LaY4Bi5 (Immm) / r2SCAN+rVV10 / permittivity at 633 nm (ε1): 10 / permittivity at 633 nm (ε2): 13
Ba2Cu2As3 (Cmcm) / r2SCAN+rVV10 / permittivity at 633 nm (ε1): 9.1 / permittivity at 633 nm (ε2): 9.0
orthorhombic Co3ErSi2 (Imma) / DFT-r2SCAN / permittivity at 633 nm (ε1): -0.53 / permittivity at 633 nm (ε2): 18
Ca2Ir3PtSn4 (P-4m2) / DFT-r2SCAN / permittivity at 633 nm (ε1): -6.9 / permittivity at 633 nm (ε2): 13
tetragonal Au3SnSr2Zn4 (P-4m2) / DFT-r2SCAN / permittivity at 633 nm (ε1): -12 / permittivity at 633 nm (ε2): 22
tetragonal Ag8Te (I4/mmm) / DFT-r2SCAN / permittivity at 633 nm (ε1): -13 / permittivity at 633 nm (ε2): 15
monoclinic Bi2PdSr2 (C2/m) / r2SCAN+rVV10 / permittivity at 633 nm (ε1): 5.9 / permittivity at 633 nm (ε2): 9.5
Mg7In2 (P-31m) / DFT-r2SCAN / permittivity at 633 nm (ε1): -34 / permittivity at 633 nm (ε2): 14
YbTl (Pm-3m) / DFT-r2SCAN / permittivity at 633 nm (ε1): -7.7 / permittivity at 633 nm (ε2): 19
tetragonal AlNb5Sb2 (I4/mcm) / DFT-r2SCAN / permittivity at 633 nm (ε1): 0.27 / permittivity at 633 nm (ε2): 23
hexagonal Ga3Ge2La3Pd (P-62m) / DFT-r2SCAN / permittivity at 633 nm (ε1): 3.9 / permittivity at 633 nm (ε2): 29
Ca2Mg (I4/mmm) / DFT-r2SCAN / permittivity at 633 nm (ε1): -9.3 / permittivity at 633 nm (ε2): 4.4
tetragonal BiF2Sr2 (I4/mmm) / DFT-r2SCAN / permittivity at 633 nm (ε1): -0.45 / permittivity at 633 nm (ε2): 0.28
tetragonal AuBaCuGe2 (I-4m2) / DFT-r2SCAN / permittivity at 633 nm (ε1): 5.1 / permittivity at 633 nm (ε2): 14
YScAl2 (P4/mmm) / DFT-r2SCAN / permittivity at 633 nm (ε1): 1.3 / permittivity at 633 nm (ε2): 30
hexagonal Ag3BaCd2 (P6/mmm) / DFT-r2SCAN / permittivity at 633 nm (ε1): -12 / permittivity at 633 nm (ε2): 9.1